Formula & Case & Functional & Remark & Result \\
\hline
a-InGaZnO4 (low density, 4.75 g/cc) & Ga atom (bonded to 4 O; 3.93 Å from the defect) at an O vacancy holding two H (charge 0; as two H on metals; the missing O was bonded to 1 In, 1 Ga and 1 Zn; nearest metals Ga at 2.0 Å, Zn at 2.2 Å, In at 2.2 Å, Ga at 3.0 Å and Zn at 3.7 Å) & r²SCAN & such values missed their lab check; a learned potential made the glass & ⁷¹Ga quadrupolar coupling constant C_Q 27.4 MHz; electric field gradient asymmetry parameter 0.32 \\
amorphous 1:1:4 indium-gallium-zinc oxide & Ga atom (bonded to 4 O; 3.91 Å from the defect) at an O vacancy (charge +2; the missing O was bonded to 1 In, 1 Ga and 2 Zn; nearest metals Ga at 2.0 Å, Zn at 2.1 Å, Zn at 2.6 Å, In at 2.7 Å and Zn at 3.2 Å) & LAK on r2SCAN geometries & such values missed their lab check; a learned potential made the glass; includes a lasting rearrangement of the glass & ⁷¹Ga quadrupolar coupling constant C_Q 14.6 MHz \\
amorphous 4:1:1 indium-gallium-zinc oxide & Ga atom (bonded to 5 O at 1.88 to 2.00 Å), non-defective cell, melt-quench realization 2 & r2SCAN with semicore states & such values missed their lab check; a learned potential made the glass & ⁷¹Ga quadrupolar coupling constant C_Q 8.1 MHz \\
amorphous 1:1:2 indium-gallium-zinc oxide & Ga atom (bonded to 4 O; 2.98 Å from the defect) at an O vacancy holding two H (charge 0; as two H on metals; the missing O was bonded to 1 In and 3 Zn; nearest metals Zn at 1.8 Å, In at 2.1 Å, Zn at 2.1 Å, Zn at 2.6 Å and Zn at 3.5 Å) & r²SCAN & such values missed their lab check; a learned potential made the glass & ⁷¹Ga quadrupolar coupling constant C_Q 33.4 MHz; electric field gradient asymmetry parameter 0.46 \\
amorphous 4:2:3 indium-gallium-zinc oxide & Ga atom (bonded to 5 O at 1.84 to 2.32 Å), non-defective cell, melt-quench realization 1 & LAK on r2SCAN geometries & such values missed their lab check; a learned potential made the glass & ⁷¹Ga quadrupolar coupling constant C_Q -18.3 MHz \\
amorphous In-Ga-Zn oxide (In:Ga:Zn = 2:2:1) & Ga atom (bonded to 4 O; 3.93 Å from the defect) at interstitial H (charge +1; as a hydroxyl; nearest metals Ga at 2.5 Å, Zn at 2.6 Å, In at 2.8 Å, In at 2.8 Å and In at 3.0 Å) & HSE06 on r2SCAN geometries & such values missed their lab check; a learned potential made the glass & ⁷¹Ga quadrupolar coupling constant C_Q -15.1 MHz \\
amorphous 2:3:1 indium-gallium-zinc oxide & Ga atom (bonded to 5 O at 1.84 to 2.08 Å), non-defective cell, melt-quench realization 2 & r²SCAN & such values missed their lab check; a learned potential made the glass & ⁷¹Ga quadrupolar coupling constant C_Q -15.9 MHz; electric field gradient asymmetry parameter 0.59 \\
amorphous Ga2O3 & Ga atom (bonded to 5 O; 2.69 Å from the defect) at an O vacancy holding two H (charge +2; as one H on metal and a hydroxyl; the missing O was bonded to 3 Ga; nearest metals Ga at 1.8 Å, Ga at 1.8 Å, Ga at 2.6 Å, Ga at 3.1 Å and Ga at 3.5 Å) & LAK on r2SCAN geometries & such values missed their lab check; a learned potential made the glass & ⁷¹Ga quadrupolar coupling constant C_Q 23.9 MHz \\
amorphous 1:3:2 indium-gallium-zinc oxide & Ga atom (bonded to 5 O; 2.47 Å from the defect) at an O vacancy holding two H (charge +2; as one H on metal and a hydroxyl; the missing O was bonded to 1 In, 1 Ga and 2 Zn; nearest metals Ga at 1.7 Å, Zn at 2.1 Å, Zn at 2.3 Å, In at 2.8 Å and Ga at 3.5 Å) & LAK on r2SCAN geometries & such values missed their lab check; a learned potential made the glass & ⁷¹Ga quadrupolar coupling constant C_Q -13.9 MHz \\
amorphous 1:2:1 indium-gallium-zinc oxide & Ga atom (bonded to 4 O; 3.45 Å from the defect) at an O vacancy (charge +2; the missing O was bonded to 1 In and 2 Ga; nearest metals Ga at 2.1 Å, In at 2.4 Å, Ga at 2.5 Å, Ga at 3.2 Å and Ga at 3.4 Å) & r²SCAN & such values missed their lab check; a learned potential made the glass & ⁷¹Ga quadrupolar coupling constant C_Q 6.7 MHz; electric field gradient asymmetry parameter 0.88 \\
amorphous In-Ga oxide (In:Ga = 1:5) & Ga atom (bonded to 4 O; 3.37 Å from the defect) at interstitial H (charge -1; as a hydroxyl; nearest metals Ga at 2.5 Å, Ga at 2.5 Å, Ga at 2.7 Å, Ga at 3.0 Å and Ga at 3.1 Å) & HSE06 on r2SCAN geometries & such values missed their lab check; a learned potential made the glass; metals trap two of the electrons, and in HSE06 such forms are almost never as stable as charge +1; includes a lasting rearrangement of the glass & ⁷¹Ga quadrupolar coupling constant C_Q -14.7 MHz \\
indium gallium oxide (amorphous, 1 In per 1 Ga) & Ga atom (bonded to 4 O at 1.81 to 1.87 Å), non-defective cell, melt-quench realization 4 & LAK on r2SCAN geometries & such values missed their lab check; a learned potential made the glass & ⁷¹Ga quadrupolar coupling constant C_Q -12.1 MHz \\